Simulation summary

compound & symmetry & case & method & remark & result \\
\hline
ZnO & - & nearest-neighbor Sn$_{\mathrm{Zn}}$–N$_{\mathrm{O}}$ pair, charge +1, atom: N with 3 Zn at 1.96 to 1.97 Å and 1 Sn at 1.97 Å, part of the defect & HSE06 ΔSCF on r²SCAN geometries & such values missed their lab check & N 1s core-level binding energy shift relative to substitutional N on the O site in charge state -1 2.19 eV \\
wurtzite AlN & P63mc & interstitial H, charge -1, atom: N with 4 Al at 1.84 to 1.91 Å, 2.3 Å from the defect & PBEsol ΔSCF on r²SCAN geometries & such values missed their lab check & N 1s BE shift vs. pristine crystal -0.88 eV \\
(2×2)-O/Ru(0001) (0.25 ML, hcp hollow) & - & N atom (bonded to 3 C, and to Ru of the surface; one of 2 alike) of intact adsorbed 1,3-dimethylimidazol-2-ylidene, adsorbed at a surface density of 0.99 × 10¹⁴ per cm² & r²SCAN ΔSCF on r²SCAN+rVV10 geometries & not checked against measurements; a bond of the surface opens & core-level N 1s binding-energy shift (relative to N bonded to 3 C in gaseous IMe, after adding the adsorbate-free surface's work function) -0.07 eV; initial-state part of the N 1s shift (relative to N bonded to 3 C in gaseous IMe, after adding the adsorbate-free surface's work function) 2.75 eV; final-state (screening) part of the N 1s shift (relative to N bonded to 3 C in gaseous IMe, after adding the adsorbate-free surface's work function) -2.82 eV \\
beta-Ga$_2$O$_3$ & C2/m & nearest-neighbor Ga$_{\mathrm{i}}$–N$_{\mathrm{O}}$ pair, charge +2, on the Ga site with 4 O at 1.84 to 1.87 Å and the O site with 3 Ga at 1.84 to 1.94 Å, atom: N with 4 Ga at 1.81 to 1.98 Å, part of the defect & PBEsol ΔSCF on r²SCAN geometries & such values missed their lab check & N 1s core-level binding energy shift relative to substitutional N on the O site in charge state -1 1.97 eV \\
GaN & - & nearest-neighbor H$_{\mathrm{i}}$–Va$_{\mathrm{Ga}}$ pair, charge -2, atom: N with 3 Ga at 1.86 Å, 2.1 Å from the defect & PBEsol ΔSCF on r²SCAN geometries & such values missed their lab check & N 1s BE shift vs. pristine crystal -2.03 eV \\
diamond cubic Si & Fd-3m & N on Si's site next to interstitial F, charge 0, atom: N with 3 Si at 1.82 to 1.84 Å and 1 F at 2.34 Å, part of the defect & r²SCAN ΔSCF & such values missed their lab check; one k-point can split like atoms by about 0.3 eV & N 1s core-level binding energy shift relative to substitutional N on the Si site in charge state -1 0.29 eV; initial-state N 1s binding-energy shift with respect to the N_Si defect with charge -1 0.15 eV; final-state relaxation contribution to the N 1s BE shift (reference: N on the Si sublattice at charge -1) 0.14 eV \\
(101) surface of α-cristobalite SiO$_2$ with a single-silanol density of 4.9 nm⁻² & - & N atom (in C10H24MoN3; bonded to C and Mo; accepting an H bond from O; one of 2 alike) of the adsorbed product of the step O-H* + Mo(NtBu)2(NMe2)2 → O-Mo(NtBu)2(NMe2)* + HNMe2, adsorbed at a surface density of 0.61 × 10¹⁴ per cm² & PBEsol ΔSCF on r²SCAN+rVV10 geometries & not checked against measurements; the product may have lower forms & core-level N 1s binding-energy shift (relative to N bonded to C and Mo in gaseous Mo(NtBu)2(NMe2)2) 0.69 eV \\
hydroxylated monoclinic HfO2(-111), with 2.3 terminal OH and 2.3 bridging OH per nm² & - & N atom (bonded to 2 C and Ta; one of 5 alike) of intact adsorbed Ta(NMe2)5, coverage 0.76 per nm² & HSE06 ΔSCF on r²SCAN+rVV10 geometries & not checked against measurements; at best metastable, as a reacted form is lower & core-level N 1s binding-energy shift (relative to N bonded to 2 C and Ta in gaseous Ta(NMe2)5, 1.45, 1.45 and 2.04 Å from its heavy neighbours) -0.70 eV \\
GaN capped with SiO$_2$ on its polar surfaces & - & N atom (bonded to 4 Ga at 1.90 to 2.05 Å; 5.2 Å from the defect's centre; 0.8 Å into the GaN from the interface at the N face (000-1) of GaN) at an N vacancy (charge +1; 5.9 Å into the GaN from the interface at the N face (000-1) of GaN) in a stack & HSE06 ΔSCF & atoms' shifts narrowly missed their lab check; one small model of the interface & E$_B$(N 1s, with defect) − E$_B$(N 1s, same atom without defect) 0.33 eV \\
Ir(111), with a quarter layer of O in fcc hollows (2×2) & - & N atom (bonded to 2 C and Hf; one of 2 alike) of intact adsorbed Hf(NMe2)4, coverage 0.98 per nm² & r²SCAN ΔSCF on r²SCAN+rVV10 geometries & not checked against measurements & N 1s XPS chemical shift vs. N bonded to 2 C and Hf in tetrakis(dimethylamido)hafnium vapor with the work function of the adsorbate-free surface added 0.14 eV; N 1s core-electron binding-energy shift excluding final-state relaxation, relative to N coordinated by 2 C and Hf in gas-phase Hf(NMe₂)₄, once the work function of the surface without adsorbates is added 1.72 eV; final-state (screening) part of the N 1s shift (relative to N bonded to 2 C and Hf in gaseous Hf(NMe2)4, after adding the adsorbate-free surface's work function) -1.58 eV \\
clean Mo(110) & - & N atom (in C6H18HfN3; bonded to 2 C and Hf) of the adsorbed product of the step Hf(NMe2)4 → Hf(NMe2)3* + NMe2*, adsorbed at a surface density of 0.89 × 10¹⁴ per cm² & RPBE ΔSCF on r²SCAN+rVV10 geometries & not checked against measurements; the product may have lower forms; the hole is probably overscreened in this small cell; a charge-transfer final state, so the main line may lie higher & N 1s XPS chemical shift vs. N bonded to 2 C and Hf in tetrakis(dimethylamido)hafnium vapor with the work function of the adsorbate-free surface added -0.25 eV \\
a-InGaZnO$_4$ functionalized with OH at 6.9 groups/nm² & - & N atom (in C8H25N4Sn; bonded to H, 2 C and Sn; donating an H bond to O) of reacted Sn(NMe2)4 (turned into C8H25N4Sn (with H from the slab, on Ga and O)), adsorbed at a surface density of 0.86 × 10¹⁴ per cm² & PBEsol ΔSCF on r²SCAN+rVV10 geometries & not checked against measurements; one small patch, and a learned potential made the glass; the surface is metastable, as it has a lower form; other products may be lower & shift in N 1s binding energy from that of N bonded to 2 C and Sn in tetrakis(dimethylamido)tin(IV) vapour 1.19 eV \\
beta-Si$_3$N$_4$ & - & Bi$_{\mathrm{Si}}$, charge -1, atom: N with 2 Si at 1.70 Å and 1 Bi at 2.18 Å, 1.9 Å from the defect & r²SCAN ΔSCF & such values missed their lab check & nitrogen 1s core-electron binding energy minus its value at the same site in the defect-free lattice -1.41 eV; N 1s XPS chemical shift vs. the mean of all nitrogen sites in the defect-free crystal -1.31 eV; initial-state term of ΔE$_B$(N 1s) (defective minus perfect crystal, same site) -0.94 eV; final-state contribution to the N 1s core-level shift relative to the same site in the perfect crystal -0.47 eV \\
model 2 of the SiO$_2$/Si$_3$N$_4$ interface & - & N atom (bonded to 3 Si at 1.71 to 1.73 Å; 1.7 Å from the defect's centre; 6.2 Å into the amorphous Si3N4 from the interface) at a Si dangling bond (backed by three N) (charge -1; 5.4 Å into the amorphous Si3N4 from the interface) in a stack & PBEsol ΔSCF on HSE06 geometries & atoms' shifts narrowly missed their lab check; one small model of the interface; the defect has rebonded away from its first site; not converged with the cell's size & E$_B$(N 1s, with defect) − E$_B$(N 1s, same atom without defect) -0.35 eV; initial-state N 1s binding energy shift relative to the same atom in the defect-free structure -0.25 eV \\
hydroxylated α-Al2O3(0001), with 15.3 bridging OH per nm² & - & N atom (in C4H12NSi; bonded to 2 C and Si; accepting an H bond from O) of the adsorbed product of the step O-H* + SiH2(NEt2)2 → O-SiH2(NEt2)* + HNEt2, coverage 0.73 per nm² & PBEsol ΔSCF on r²SCAN+rVV10 geometries & not checked against measurements; the product may have lower forms & core-level N 1s binding-energy shift (relative to N bonded to 2 C and Si in gaseous SiH2(NEt2)2) -0.74 eV \\
bare W(110) & - & N atom (bonded to 2 C and Hf) of intact adsorbed Hf(NMe2)4, coverage 0.88 per nm² & PBEsol ΔSCF on r²SCAN+rVV10 geometries & not checked against measurements; at best metastable, as a reacted form is lower; the hole is probably overscreened in this small cell; a charge-transfer final state, so the main line may lie higher & N 1s XPS chemical shift vs. N bonded to 2 C and Hf in tetrakis(dimethylamido)hafnium vapor with the work function of the adsorbate-free surface added 0.15 eV \\
clean RuAl(110) & - & N atom (in N2; bonded to N) of reacted N2O (split into N2 (on Ru) and O (on Al and Ru)), adsorbed at a surface density of 1.00 × 10¹⁴ per cm² & RPBE ΔSCF on r²SCAN+rVV10 geometries & not checked against measurements; other products may be lower & core-level N 1s binding-energy shift (relative to N bonded to N and O in gaseous N2O, after adding the adsorbate-free surface's work function) -9.12 eV \\
molybdenite (MoS$_2$) & P6$_3$/mmc & nearest-neighbor N$_{\mathrm{S}}$–F$_{\mathrm{S}}$ pair, 2H polytype, at the measured lattice, charge 0, atom: N with 3 Mo at 1.97 to 1.98 Å and 1 F at 2.41 Å, part of the defect & r²SCAN ΔSCF & such values missed their lab check & N 1s core-level binding energy shift relative to substitutional N on the S site in charge state -1 0.74 eV; initial-state N 1s binding-energy shift with respect to the N_S defect with charge -1 0.67 eV; final-state relaxation contribution to the N 1s BE shift (reference: N on the S sublattice at charge -1) 0.07 eV \\
bare MgO(100) & - & N atom (in H9NSi3; bonded to 3 Si, and to Mg of the surface) of reacted trisilylamine (rearranged), coverage 0.71 per nm² & r²SCAN ΔSCF on r²SCAN+rVV10 geometries & not checked against measurements; other products may be lower & N 1s binding energy shift relative to N bonded to 3 Si in gas-phase SiH$_3$(NSi$_2$H$_6$) -2.55 eV; initial-state term of ΔE$_B$(N 1s) relative to N attached to 3 Si in SiH$_3$(NSi$_2$H$_6$) gas -1.41 eV; screening contribution to the N 1s binding energy shift with respect to N bound to 3 Si atoms in gaseous SiH$_3$(NSi$_2$H$_6$) -1.14 eV \\
nitrided SiO$_2$ on the (11$\bar{2}$0) face of 4H-SiC & - & N atom (bonded to 3 Si at 1.70 to 1.81 Å; 1.7 Å from the defect's centre; 0.9 Å into the 4H-SiC from the interface) at a Si dangling bond (backed by two C and one N) (charge +1; 0.9 Å into the 4H-SiC from the interface) in a stack & r²SCAN ΔSCF on HSE06 geometries & atoms' shifts narrowly missed their lab check; one small model of the interface & E$_B$(N 1s, with defect) − E$_B$(N 1s, same atom without defect) 1.05 eV \\
Si3N4 on the polar faces of Al0.25Ga0.75N & - & N atom (bonded to 1 Si at 1.88 Å, 1 Al at 1.89 Å and 2 Ga at 1.98 to 2.04 Å; 5.2 Å from the defect's centre; 0.7 Å into the Al0.25Ga0.75N from the interface at the N face (000-1) of Al0.25Ga0.75N) at an N vacancy (charge -1; 1.8 Å into the amorphous Si3N4 from the interface at the N face (000-1) of Al0.25Ga0.75N) in a stack & r²SCAN ΔSCF on HSE06 geometries & atoms' shifts narrowly missed their lab check; one small model of the interface & N 1s core-level shift (CLS) from the mean binding energy inside the Al$_{0.25}$Ga$_{0.75}$N in the absence of the defect 0.50 eV \\
clean TiN(100) & - & N atom (bonded to 3 H, and to Ti of the surface) of intact adsorbed NH3, adsorbed at a surface density of 0.86 × 10¹⁴ per cm² & r²SCAN ΔSCF on r²SCAN+rVV10 geometries & not checked against measurements & E$_B$(N 1s) + Φ(adsorbate-free surface) − E$_B$(N 1s of N bonded to 3 H in gas-phase NH$_3$) -2.01 eV; initial-state N 1s binding energy shift (vs. N bound to 3 H in gaseous NH$_3$, work function of the adsorbate-free surface added) 1.58 eV; relaxation contribution to the N 1s chemical shift relative to N bonded to 3 H in the free NH$_3$ molecule, after addition of the adsorbate-free substrate's work function -3.59 eV \\
bare Rh(111) & - & N atom (bonded to H and 2 Si) of intact adsorbed SiMe3(NHSiMe3), coverage 1.01 per nm² & RPBE ΔSCF on r²SCAN+rVV10 geometries & not checked against measurements; at best metastable, as a reacted form is lower & core-level N 1s binding-energy shift (relative to N bonded to H and 2 Si in gaseous SiMe3(NHSiMe3), after adding the adsorbate-free surface's work function) -0.82 eV \\
Si$_3$N$_4$/Si(001) & - & N atom (bonded to 3 Si at 1.70 to 1.72 Å; 2.6 Å from the defect's centre; 2.1 Å into the amorphous Si3N4 from the interface) at interstitial H (charge -1; 1.1 Å into the amorphous Si3N4 from the interface) in a stack & HSE06 ΔSCF & atoms' shifts narrowly missed their lab check; one small model of the interface & E$_B$(N 1s, with defect) − E$_B$(N 1s, same atom without defect) -0.46 eV \\